compound	space group	case	functional	result
Li4PaNp3Te8	R-3m	-	r2SCAN+rVV10	net magnetic moment 0.88 μB per atom
ScPdCuIn	F-43m	-	DFT (r2SCAN)	wavelength (dip in reflectance) 440 nm; reflectance (dip in reflectance) 29 %
Rb4SnO3	Cc	-	r2SCAN+rVV10	nearest neighbours (Sn–O) 2.03 Å; nearest neighbours (Rb–O) 2.72 Å
SrRhIrAs2	I-4m2	-	DFT (r2SCAN)	colour CIELAB (L*) 69; colour CIELAB (a*) 3; colour CIELAB (b*) 1; colour CIELAB (C*) 3
YAg8In3	P3m1	-	DFT (r2SCAN)	states at the Fermi level 0.22 per eV per atom
Zr6FeZn	C2/m	-	DFT (r2SCAN)	largest spin moment within a sphere 1.21 μB
LiRuGa2	Fm-3m	99Ru Mössbauer parameters	DFT (r2SCAN)	isomer shift against Ru metal (Ru) -0.30 mm/s; quadrupole coupling (Ru) 0.00 mm/s
Cs2PbMnCl6	Fm-3m	-	r2SCAN+U+rVV10	band centre from the valence band top (filled shells, Mn 3d) -3.05 eV; electrons per atom (filled shells, Cl 3p) 5.6; band centre from the valence band top (filled shells, Cl 3p) -2.35 eV
CaIr2Si2	P4/nmm	-	DFT (r2SCAN)	resistivity times mean free path along worst axis 50.7 ×10⁻¹⁶ Ω m²
ErCoSn	Pnma	-	DFT (r2SCAN)	mean Bader basin volume (Er) 16.8 Å³; mean Bader basin volume (Co) 17.5 Å³; mean Bader basin volume (Sn) 26.9 Å³
MgV(CO3)2	R-3	-	r2SCAN+U	gap slope with pressure -26.8 meV/GPa; calculated gap slope with log volume 3.10 eV; calculated least direct gap slope with log volume 2.88 eV; log moment slope with log volume 0.06; hydrostatic bulk modulus 116 GPa
Mg6HfO8	Fm-3m	-	DFT (r2SCAN)	shear modulus 99.9 GPa; Young's modulus 241 GPa; Poisson ratio 0.21; density 4.78 g/cm³; hydrostatic bulk modulus 138 GPa; universal anisotropy index 0.38